DFT results

formula	symmetry	system	method	remark	result
pre-reaction complex of the gas-phase protolysis PtF6 + HBr → PtBrF5 + HF	-	triplet state	PBE0-D3(BJ)//ωB97X-D3(BJ)	not checked against measurements; strong spin-orbit coupling is left out	enthalpy minus the summed enthalpies of the isolated reactants, all at 298 K -34.2 kJ mol⁻¹
hydroxylated m-HfO2(-111) slab with 2.3 singly coordinated and 2.3 bridge-bonded OH groups per nm² of surface	-	C atom (in C3H8HfN; bonded to 3 H and N) of the adsorbed product of the step O-H* + (O)2Hf(NEtMe)2* → (O)3Hf(NEtMe)* + HNEtMe (earlier: Hf(NEtMe)4 binds at O-H and loses NEtMe as HNEtMe, then the grafted group loses NEtMe as HNEtMe to another O-H), surface coverage 0.76 nm⁻²	HSE06 ΔSCF on r2SCAN+rVV10 geometries	not checked against measurements; the product may have lower forms	core-level shift of C 1s, referenced to C bonded to 3 H and N in isolated Hf(NEtMe)4, mean of 4 such atoms 0.02 eV
adsorbate-free Cu2O(111)	-	reaction Cu* + H(Me2amd)(g) → Cu vacancy holding 1 H + Cu(Me2amd)(g) (Me2amd = N,N'-dimethylacetamidinate) at a top Cu atom (originally bonded to 1 O), periodic surface cell, 1.24 nm² in area	r2SCAN+rVV10	this method missed its lab check on which materials etch; its electronic state is in doubt	overall reaction energy, normalized per atom removed 2.58 eV
the aqueous cleavage of the Sc-N bond of ScF2(H2O)-NHSc(OH)2(H2O) (a cluster model of ScN) by H2O2 (keeping its O-O bond)	-	3 further explicit waters, etchant at 1 mol/L, a path on which the metal first binds the new group	B3LYP-D4/C-PCM	this method missed its lab check; the metal has fewer neighbors than in many solids, so may react far more easily than its film; the metal may hold too few waters; ωB97M-V's barriers on metals are below measured ones; forms with a further bridge, which can be much lower, were left out	Gibbs free energy increase at 25 °C between the two points that define the ωB97M-V barrier 45.2 kJ mol⁻¹
β-Si3N4(0001) with NH2 and NH coverages of 6.0 and 6.0 nm⁻²	-	band of the bend of NH bonded to two Si (2 modes per cell) at the reacting site before the step Ru(chd)(CO)3 → Ru(chd)(CO)2* + CO (chd = 1,3-cyclohexadiene), computational cell 1.5 nm² in area	DFT-PBEsol	not checked against measurements	per-cell infrared absorption intensity for light polarized normal to the surface 20 km/mol
the reaction AlH3(N(CH3)3)* → AlH2(N(CH3)3)* + H* on Al-terminated γ-TiAl(110) precovered with 3.7 N(CH3)2 per nm²	-	1.37 nm² cell	rev-vdW-DF2	the layer rearranges into a higher form than its reference, and a lower one may exist	Al-H bond length in the transition state (breaking bond) 2.34 Å; modulus of the imaginary harmonic frequency of the transition structure on a rigid slab 414 cm⁻¹; q_Bader(ads) at the TS -1.48 e; zero-point vibrational energy correction to the forward reaction barrier -0.02 eV
a-Ga-Zn-O (cation ratio Ga:Zn = 1:5)	-	Zn atom (neighbours O at 1.93, 1.95 and 1.97 Å; H at 1.69 Å; nearest metal Zn at 2.63 Å; 1.69 Å from the defect) at interstitial H (charge -1; as H on metal; nearest metals Zn at 1.7 Å, Zn at 2.0 Å, Zn at 2.4 Å, Zn at 2.5 Å and Zn at 2.9 Å)	HSE06 on r2SCAN geometries	such values missed their lab check; a learned potential made the glass; usually not the lowest form at this charge	⁶⁷Zn C_Q -6.0 MHz; asymmetry parameter η of the electric field gradient tensor 0.70
a-In-Zn-O (cation ratio In:Zn = 1:2)	-	Zn atom (bonded to 4 O; to 5 O without the defect; 3.36 Å from the defect) at an O vacancy (charge +2; the missing O was bonded to 2 In and 1 Zn; nearest metals In at 2.1 Å, Zn at 2.2 Å, In at 2.3 Å, Zn at 2.6 Å and Zn at 3.2 Å)	DFT-r2SCAN	such values missed their lab check; a learned potential made the glass; the sign means little, as η is near 1	⁶⁷Zn C_Q 16.4 MHz; asymmetry parameter η of the electric field gradient tensor 0.95
intermediate of the gas-phase ligand exchange Ti(N(CH3)2)2Cl2 + Al(CH3)3 → Ti(N(CH3)2)2(CH3)Cl + Al(CH3)2Cl	-	spin multiplicity 1, containing both the breaking and the forming bonds	r2SCAN-D4//ωB97X-D3(BJ)	not checked against measurements	enthalpy minus the summed enthalpies of the isolated reactants, all at 298 K -27.0 kJ mol⁻¹
C1 Hf1	Fm-3m	vacancy-mediated migration of Fe, substituting for Hf, as a complex with a vacant Hf site	PBEsol on r2SCAN geometries	the same calculation in r2SCAN missed its lab check; a lower path may be missing	activation energy for diffusion with a frozen-in vacancy concentration 3.07 eV
amorphous In-Ga-Zn oxide (In:Ga:Zn = 5:1:6)	-	O atom (bonded to 1 In and 3 Zn; 3.14 Å from the defect) at an O vacancy (charge 0; the missing O was bonded to 1 In and 3 Zn; nearest metals In at 1.8 Å, Zn at 1.9 Å, Zn at 2.1 Å, Zn at 2.7 Å and Zn at 3.7 Å)	DFT-r2SCAN	such values missed their lab check; a learned potential made the glass	oxygen-17 quadrupolar coupling C_Q 1.86 MHz; asymmetry parameter η of the electric field gradient tensor 0.89
amorphous In-Ga-Zn oxide (In:Ga:Zn = 1:3:6)	-	O atom (neighbours Ga at 1.90 Å (which has 4 O), Zn at 1.97 Å (4 O), Zn at 2.02 Å (4 O), Zn at 2.09 Å (4 O); 1.88 Å from the defect) at an O vacancy (charge +2; the missing O was bonded to 1 Ga and 2 Zn; nearest metals Zn at 1.8 Å, Ga at 2.4 Å, Zn at 2.5 Å, Zn at 2.7 Å and Ga at 2.8 Å), 1 eV broadening, energy scale calibrated to ZnO's measured peak	r2SCAN with a full core hole	such values missed their lab check; a learned potential made the glass; includes a lasting rearrangement of the glass	photon energy at which the O K-edge absorption cross section first reaches 0.25 Mb 532.63 eV; O K-edge XAS centroid (528–548 eV) 538.47 eV; oxygen K-edge absorption peak energy (1st of 2 peaks) 533.9 eV; energy of the 2nd of 2 peaks in the O K-edge XANES 539.6 eV
Si(100)-(2×1), with one OH and one H on each dimer, and every OH on the same side of the row	-	reaction O-H* + O-GaMe2* → (O)2GaMe* + CH4 (later ligand exchange; following O-H* + GaMe3 → O-GaMe2* + CH4; the grafted Ga is bonded to one O and one OH of the surface), 1.18 nm² cell	r2SCAN+rVV10	-	outward dipole moment of the cell at the transition state relative to the unreacted surface 0.16 e Å; transition-state Hirshfeld charge of the reacting oxygen atom -0.29 e; transition-state Hirshfeld charge of the reacting hydrogen atom 0.08 e; transition-state Hirshfeld charge of the reacting gallium atom 0.52 e; transition-state Hirshfeld charge of the reacting carbon atom -0.20 e; shift in the cell's dipole toward the vacuum after the step and purge of any gaseous product, referenced to the pre-step surface 0.14 e Å
pristine tungsten (110) substrate	-	Co atom (bonded to 7 C, and to W of the surface) of intact adsorbed CoCp(CO)2, surface coverage 0.88 nm⁻²	RPBE ΔSCF on r2SCAN+rVV10 geometries	not checked against measurements; at best metastable, as a reacted form is lower; less sure for a transition metal in a compound	core-level Co 2p3/2 binding-energy shift (relative to Co bonded to 7 C in gaseous CoCp(CO)2, after adding the adsorbate-free surface's work function) -2.38 eV
reaction Ru(Me-amd)2(CO)2* → Ru(Me-amd)2(CO)* + CO* on Ru(0001) precovered with 23.9 B per nm²	-	1.59 nm² cell, Me-amd: N,N'-dimethylacetamidinate	r2SCAN+rVV10//rev-vdW-DF2	the same calculation in rev-vdW-DF2 missed its lab check on clean surfaces' barriers; the barrier may be too high, as the path starts above the reactants' lowest state; the surface itself rearranges; the search may have missed a lower arrangement of the layer; the clean surface was searched harder than the layer; it binds differently on the clean surface	change in transition-state energy from the clean surface, with both energies relative to the gas 5.27 eV
SiH3Cl adsorbed on Si-terminated MnP-type RhSi(011) (axes b < a < c) precovered with 12.6 Si per nm²	-	1.58 nm² cell	rev-vdW-DF2	the search may have missed a lower arrangement of the layer	q_ads (Bader) -0.05 e; work-function difference between the surface with and without the adsorbate 0.01 eV; top harmonic vibrational frequency of the adsorbed species 2187 cm⁻¹